An O atom (of a hydroxyl; neighbours Ga at 1.99 Å (which has 5 O), Ga at 2.00 Å (4 O), In at 2.44 Å (6 O); H at 0.970 Å; 0.97 Å from the defect) at interstitial H (charge +1; as a hydroxyl; nearest metals Ga at 2.5 Å, Ga at 2.6 Å, In at 2.9 Å, In at 3.3 Å and Zn at 3.5 Å) in non-crystalline In–Ga–Zn oxide with [In]:[Ga]:[Zn] = 1:3:2 was studied in r²SCAN (remark: such values missed their lab check; a learned potential made the glass), where its ¹⁷O quadrupolar coupling constant C_Q equals -6.54 MHz and its quadrupole asymmetry parameter η equals 0.32.
Within HSE06 (relaxed in HSE06), interstitial H in amorphous In-Ga-Zn oxide (In:Ga:Zn = 1:4:1) (remark: a learned potential made the glass; not checked against measurements; the RPA puts such levels lower in energy; some of its traps are shallow in r2SCAN, and may ionise in a larger cell) is found to have a σ of ε(+1/-1) over sites of 0.18 eV and a standard deviation among sites of the charge-state transition level (+1/-1), after any energetically downhill hop in either charge state of 0.16 eV.
C on O's site in monoclinic HfO2 in P21/c (charge +3, spin 1/2, on the O site with 3 Hf at a mean 2.08 Å, about C1 symmetry, nucleus: O with 1 C at 1.38 Å and 2 Hf at 2.20 Å, 1.38 Å from the atom with the most spin) was studied in DD-PBE0 on HSE06 geometries, where its ¹⁷O A_iso equals -11.3 MHz, its electron–nuclear dipolar coupling constant T for ¹⁷O (A∥ = A_iso + 2T) equals -18.9 MHz, its CQ(¹⁷O) equals -7.36 MHz and its net unpaired spin inside the atomic Voronoi polyhedron equals 0.108 electrons.
Within a mean-field microkinetic model on r2SCAN+rVV10//rev-vdW-DF2 (worse than guessing on published processes), thermal ALD of Mo on Mo(110) using MoO₂I₂ and Zn(C₂H₅)₂ (doses: 10 Pa for 2 s then 100 Pa for 10 s, with 5 s purges) (remark: this model missed its lab check; saturation is unsure, as dense layers rebuild the surface; no growth of Mo, with solid C favoured; that may be false, as this functional puts deposition too far uphill; not yet steady; the outcome rests on a by-product's vapour pressure, which is very unsure) is found to have a net Mo gain per ALD cycle at a substrate temperature of 200 °C of 0.00 atoms/nm².
Within r2SCAN+rVV10, Ge(OEt)4 adsorbed on α-cristobalite SiO2(101) with 4.9 single silanols per nm² (coverage 0.61 per nm², intact) is found to have a min. d(H···O), H-bond with surface O-H as the donor of 1.73 Å, a largest C-O bond length change, adsorbed minus free molecule of 0.021 Å and a largest Ge-O bond length change, adsorbed minus free molecule of 0.010 Å.
An O atom (bonded to 2 In and 1 Zn; 2.74 Å from the defect) at interstitial H (charge +1; as a hydroxyl; nearest metals Zn at 2.5 Å, Zn at 2.6 Å, Zn at 2.6 Å, Zn at 2.7 Å and Zn at 2.7 Å) in a-InZnO (In:Zn = 1:1) was studied in r²SCAN (remark: such values missed their lab check; a learned potential made the glass; the structure isn't a minimum in HSE06; includes a lasting rearrangement of the glass), where its ¹⁷O quadrupolar coupling constant C_Q equals 4.76 MHz and its quadrupole asymmetry parameter η equals 0.82.
Within r²SCAN, an O atom (bonded to 2 In and 1 Ga at 1.84 to 2.20 Å) in low-density amorphous InGaZnO₄ (4.75 g/cm³) (defect-free, quenched sample 7) (remark: such values missed their lab check; a learned potential made the glass) is found to have a ¹⁷O quadrupolar coupling constant C_Q of 4.88 MHz and a quadrupole asymmetry parameter η of 0.36.
the gas-phase ion-pair formation e⁻ + SiH(NEt2) → SiH⁻ + NEt2⁺ (rearranged) + e⁻ was studied in PBE0-D3(BJ)//ωB97X-D3(BJ) (remark: not checked against measurements), where its thermodynamic threshold energy at 0 K equals 7.71 eV.